Relaxed structures from a DFT study of one Ti atom on free-standing pristine monolayer 1H-WSe2, at 4% biaxial tension

They can include metastable forms and reference structures, such as a clean host or a free molecule. Learned potentials proposed many of the starting structures, and made any amorphous part.

A slab (Se54TiW27, net moment 2 μB), relaxed in r2SCAN+rVV10:
82
Lattice="15.4402 8.9144 0 -15.4402 8.9144 0 0 0 17" pbc="T T F"
Se -11.747 6.913 6.439
Se 1.716 1.152 6.475
Se -6.819 3.956 6.545
Se 6.856 4.021 6.51
Se 3.436 4.073 6.5
Se -8.458 6.938 6.51
Se -5.089 6.899 6.532
Se 5.119 7.015 6.539
Se 8.551 6.969 6.539
Se -6.827 9.917 6.507
Se -10.238 9.975 6.495
Se -3.382 3.921 6.596
Se 0 3.957 6.61
Se -1.681 6.93 6.575
Se 1.705 6.988 6.579
Se -3.445 9.876 6.562
Se 10.329 9.92 6.6
Se 0 9.958 6.64
Se 3.373 9.994 6.61
Se 6.854 9.952 6.567
Se -5.169 12.894 6.581
Se -1.815 12.855 6.641
Se 5.175 12.89 6.567
Se 13.757 9.788 6.725
Se -3.413 15.847 6.71
Se 1.623 13.005 6.813
Se 0.106 15.818 7.18
W -13.167 8.17 8.04
W 3.483 2.113 8.115
W 5.14 5.018 8.141
W -6.786 7.935 8.139
W -10.148 7.969 8.118
W -8.538 10.94 8.117
W -5.115 4.939 8.18
W -8.514 4.966 8.165
W -1.699 4.966 8.215
W 1.741 4.994 8.184
W 8.529 4.986 8.162
W -3.422 7.891 8.178
W -0.005 7.943 8.221
W 10.208 7.933 8.21
W 3.422 7.982 8.196
W 6.84 7.961 8.167
W -1.805 10.844 8.243
W -5.173 10.88 8.171
W 5.143 10.936 8.205
W 8.588 10.919 8.189
W 3.598 13.98 8.247
W -3.4 1.974 8.259
W 0.035 1.99 8.252
W 1.695 10.944 8.29
W -3.523 13.815 8.287
W 13.571 7.907 8.497
W -0.328 13.637 8.511
Ti 1.275 15.379 9.52
Se -10.235 9.987 9.721
Se -6.831 3.977 9.806
Se -3.417 3.98 9.838
Se 0.038 3.999 9.829
Se 3.469 4.031 9.786
Se 6.832 3.99 9.761
Se -5.125 6.916 9.793
Se -1.713 6.938 9.832
Se 8.489 6.946 9.808
Se -8.465 6.966 9.763
Se 1.728 6.961 9.819
Se 5.138 6.973 9.791
Se -3.517 9.824 9.82
Se -6.874 9.906 9.77
Se 3.442 9.936 9.85
Se 6.863 9.929 9.803
Se 10.266 9.923 9.835
Se -13.58 9.982 9.789
Se -5.282 12.839 9.825
Se 5.247 12.902 9.834
Se 11.726 6.902 9.92
Se -11.707 7.023 9.892
Se -0.036 9.896 9.865
Se -1.699 1.052 9.952
Se -2.017 12.636 10.018
Se 1.767 12.927 9.968
Se -0.817 15.551 10.561
